First-principles data

| crystal | system | functional | remark | result |
|---|---|---|---|---|
| Ga-Zn-O in the amorphous phase (Ga:Zn at. ratio 1:2) | Zn atom (bonded to 4 O; 1.94 Å from the defect) at an O vacancy (charge 0; the missing O was bonded to 1 Ga and 2 Zn; nearest metals Ga at 1.5 Å, Zn at 1.5 Å, Zn at 1.9 Å, Ga at 3.0 Å and Zn at 3.3 Å) | LAK on r2SCAN geometries | such values missed their lab check; a learned potential made the glass; the sign means little, as η is near 1 | ⁶⁷Zn NMR quadrupolar coupling parameter C_Q -18.8 MHz |
| Pr-doped monoclinic Hf0.5Zr0.5O2 (P21/c) with Pr on 6.25% of cation sites and charge-compensating vacancies on 1.56% of O sites | fully relaxed Hf15Zr15Pr2O63 supercell, one special quasi-random structure | HSE06 | - | ⟨ε^S⟩, static relative permittivity 18.5; lowest eigenvalue of the clamped static dielectric tensor 15.7; ε_2^S (static, ε_1^S ≤ ε_2^S ≤ ε_3^S, principal values) 19.0; largest principal low-frequency dielectric constant, clamped (fixed strain) 20.7 |